crystal & case & functional & remark & log10 of the first-order rate constant for reaction of the adsorbed species, in s⁻¹, at 250 °C \\
\hline
a-SiO$_2$ slab with 4.1 surface OH per nm² & reaction O-[C3H9Si]* + Zr(NMe2)4 → O-Zr(NMe2)3* + [C3H9Si]NMe2 (Zr(NMe2)4 = tetrakis(dimethylamido)zirconium) at a full inhibitor layer of (dimethylamino)trimethylsilane (bound by SiMe3(NMe2) + H* → SiC3H9* + C2H7N; 2.8 per nm²), less one molecule per cell,, surface cell area 1.45 nm², p = 10 Pa & transition-state theory on rev-vdW-DF2//r2SCAN+rVV10 & not checked against measurements; one patch of a glass that a learned potential made; the slab has a lower form; with estimated vibrations & -13.6 \\